Ba2NdAlO5 (P21)
functional: r²SCAN
modulus of rigidity: 41 GPa
tensile modulus: 102 GPa

ordered Hf0.5Zr0.5N (R-3m)
functional: r²SCAN
B0: 270 GPa

(111)-oriented GaVO4 surface (Cmcm)
functional: r²SCAN
γ_surf: 0.8 J/m^2

KAgGeF6 (P312)
functional: r²SCAN+rVV10
V/N: 16 Å^3/atom

Y3Si6N11 (P4bm)
functional: r²SCAN
enthalpy of formation: -1.5 eV per atom

RbLa2Ag3Te8 (P4mm)
functional: r²SCAN+rVV10
magnetic moment per atom: 0.0 μ_B/atom

ZrMoGe (Pnma)
functional: r²SCAN
B0: 179 GPa

In2SnO5 (Cmcm)
functional: r²SCANh
calculated direct band gap: 2.95 eV
crystal density: 6.35 g cm⁻³
E_compound − E_competing phases: 58 meV/atom

Cu2MgSiSeS3 (Cm)
functional: Boltzmann equation in r²SCAN
proportion of κL due to wave-like phonon tunnelling at 300 K (Boltzmann equation, r2SCAN): 2.55 %
lattice thermal conductivity anisotropy ratio κ_max/κ_min at 300 K (BTE, r2SCAN): 1.18
worst-direction phonon thermal conductivity kph at 300 K (Boltzmann transport, r2SCAN): 4.76 W/m·K
mean fractional phonon linewidth at T = 300 K from r²SCAN Boltzmann transport calculations: 2.78 %
κl,avg at T = 300 K (r²SCAN): 5.33 W/m·K

ordered Ga0.5Al0.5Sb (I-42d), temperature: 900, bands: hse06, carriers: electrons, doping: 19
functional: strained cells' levels (r²SCAN, without spin-orbit coupling)
electron DP constant: 3.2 eV

In2(CN2)3 (R-3c)
functional: HSE06
calculated electronic band gap: 3.4 eV

SrCaNi(PO4)2 (P-1)
functional: r²SCAN+U
crystal density: 3.86 g cm⁻³
E_compound − E_competing phases: 22 meV/atom

ZnTiN2 (Pna21)
functional: r²SCAN
aa component of the lattice thermal conductivity tensor at 300 K (BTE with r2SCAN force constants): 24.64 W/m·K
b-axis lattice thermal conductivity at 300 K from the Boltzmann transport equation with r2SCAN: 24.95 W/m·K
phonon thermal conductivity along the c axis at 300 K from r2SCAN Boltzmann transport calculations: 24.70 W/m·K
phonon mean-free-path at a normalised accumulated thermal conductivity of 0.5 at 300 K (Peierls–Boltzmann equation, r²SCAN): 182.1 nm
isotropic average of the lattice thermal conductivity tensor at 300 K without isotopic disorder (phonon Boltzmann equation, r2SCAN meta-GGA): 25.53 W/m·K
four-phonon contribution to the total scattering rate of heat-carrying phonons at 300 K (BTE, r2SCAN): 4.3 %

Gd4O4Se3 (Amm2)
functional: HSE06 with independent particles
electronic contribution to the relative permittivity from HSE06 bands at the independent-particle level: 6.96
optical absorption coefficient at 193 nm (HSE06 bands): 67.21 per μm

Hf5TaFe6 (Cmmm)
functional: r²SCAN
modulus of rigidity: 83 GPa
tensile modulus: 214 GPa

Nb8Fe (Fmmm)
functional: r²SCAN
enthalpy of formation: 0.1 eV per atom

(001)-oriented YCoGa2 surface (Cmmm)
functional: r²SCAN+rVV10
γ_surf: 1.6 J/m^2

La2ZnO2 (I4/mmm)
functional: r²SCAN
B0: 57 GPa

Er2PdGa3 (Cm)
functional: r²SCAN
B0: 96 GPa

TiMoN2 (Pmmn)
functional: Boltzmann equation in r²SCAN
remark: without scattering by electrons; metallic, and in good metals electrons carry most of the heat; the lattice part leaves out scattering by electrons, so may be too high
electronic part of the thermal conductivity (WF law, r2SCAN, 300 K): 28.00 W/m·K
lattice thermal conductivity anisotropy ratio κ_max/κ_min at 300 K (BTE, r2SCAN): 1.54
worst-direction phonon thermal conductivity kph at 300 K (Boltzmann transport, r2SCAN): 42.64 W/m·K
κl,avg at T = 300 K (r²SCAN): 54.23 W/m·K

(113)-oriented Sr5Rh14B10 surface (Fmmm)
functional: r²SCAN
work function φ: 3.1 eV

Al2SiTe (P-3m1)
functional: r²SCAN+rVV10 with independent particles and HSE06's gap, where absorption reaches 1 per μm
remark: by direct transitions alone, 1.19 eV above the indirect gap
absorption onset (α = 1 μm⁻¹): 1.64 eV

Sr2IrGa (R3m)
functional: G0W0 from r²SCAN
G0W0 quasiparticle lifetime of electrons 2 eV above the Fermi level: 2.8 fs
inelastic mean free path (IMFP) of 2 eV electrons from G₀W₀: 1.1 nm
inelastic mean free path (IMFP) of 5 eV electrons from G₀W₀: 0.4 nm
G0W0 quasiparticle lifetime of holes 2 eV below the Fermi level: 7.5 fs
hole IMFP at 2 eV (G0W0): 1.13 nm

Hg3BeSe4 (I-42m)
functional: r²SCAN+rVV10
crystal density: 7.58 g cm⁻³
E_compound − E_competing phases: 38 meV/atom
cohesive energy: 2.49 eV per atom